Simulation summary

According to DD-PBE0 on HSE06 geometries, substitutional Cu on the In site in bixbyite In₂O₃ (charge -1, spin 1/2, on the In site with 6 O at a mean 2.19 Å, about C2 symmetry, nucleus: In with 6 O at 2.11 to 2.22 Å, 3.4 Å from the atom with the most spin, mean of 2 alike) has a quadrupolar coupling constant CQ of ¹¹⁵In of 146 MHz and a spin density integrated over the atom's Voronoi cell of 0.000 electrons. At the r2SCAN on HSE06 geometries level, substitutional S on the O site in indium gallium zinc oxide InGaZnO₄ (P2/m, monoclinic) (Ga and Zn ordered in rows, charge +3, spin 1/2, on the O site with 3 In and 1 Zn at a mean 2.12 Å, about C1 symmetry, nucleus: In with 6 O at 2.13 to 2.23 Å, 3.42 Å from the atom with the most spin) (remark: this charge is never the stable one) shows a quadrupolar coupling constant CQ of ¹¹⁵In of 157 MHz and a spin density integrated over the atom's Voronoi cell of -0.003 electrons.